Computed values

According to DFT (r2SCAN), La$_2$Pd$_3$Si$_3$ [#59] has a ΔE$_f$ of -1.0 eV/atom. At the DFT (r2SCAN) level, ScCoIrB$_2$ [#119] shows an unscreened free-electron (Drude) plasma energy of 5.15 eV, an unscreened plasma energy (minimum over polarisation directions) of 4.50 eV, a lowest plasmon excitation energy of 19.76 eV, a fraction of incident sunlight absorbed by an opaque specimen of 44 %, a visible transmittance T$_{vis}$ at a film thickness of 10 nm of 22 % and a hyperbolic window width of 0.00 eV. At the DFT (r2SCAN) level, Rb$_2$Al$_2$O(PO$_4$)$_2$ [#2] shows a shortest P–O distance of 1.49 Å, a shortest Al–O distance of 1.69 Å and a shortest Rb–O distance of 2.82 Å. At the hybrid DFT (HSE06) level, Rb$_2$PdSe$_{16}$ [#117] shows a calculated E$_{gap}$ of 1.6 eV. According to r2SCAN+rVV10, Cs$_2$La$_{10}$Co$_2$I$_{17}$ [#12] has an average Bader charge of Cs of 0.87 e, an average Bader charge of La of 1.45 e, an average Bader charge of Co of -2.05 e and an average Bader charge of I of -0.72 e. At the DFT (r2SCAN) level, FrCr$_3$S$_5$ [#12] shows a DOS effective mass m$_d$* of the conduction band of 2.6 mₑ, a CB effective density of states at 300 K of 1.1e+20 cm^-3, a ΔE to next CB (same spin) of 0.10 eV, an opposite-spin CB edge relative to the overall CB minimum of 0.07 eV, a hole effective mass m$_p$* of 2.7 mₑ and a hole density-of-states effective mass of 2.8 mₑ. According to DFT (r2SCAN), CrMnNi$_2$ [#119] has an unscreened free-electron (Drude) plasma energy of 3.73 eV, an unscreened plasma energy (minimum over polarisation directions) of 3.38 eV, a lowest plasmon excitation energy of 12.34 eV, a fraction of incident sunlight absorbed by an opaque specimen of 41 %, a visible transmittance T$_{vis}$ at a film thickness of 10 nm of 14 % and a hyperbolic window width of 0.00 eV. At the DFT (r2SCAN) level, InTa5S8 [C2/m] shows an imaginary part of the interband dielectric function at 3 eV of 9.5 and an imaginary part of the interband dielectric function at 5 eV of 7.7. According to DFT (r2SCAN), K$_2$Zn(NH$_2$)$_4$ (potassium tetraamidozincate) [#14] has an average Bader charge of K of 0.84 e, an average Bader charge of Zn of 1.11 e, an average Bader charge of N of -1.31 e and an average Bader charge of H of 0.30 e. According to DFT (r2SCAN), Mg$_2$Ag$_9$In [#123] has a hyperbolic window width of 0.00 eV and an average imaginary part of the interband relative permittivity (800–2500 nm) of 19. At the r2SCAN+U level, Sr$_2$CoInO$_5$ [#36] shows an electron effective mass along [001] of 38 mₑ and an electron effective mass along a of 43 mₑ. According to DFT (r2SCAN), KCeF$_5$ [#71] has an electronic band gap at the r2SCAN level without SOC of 3.41 eV.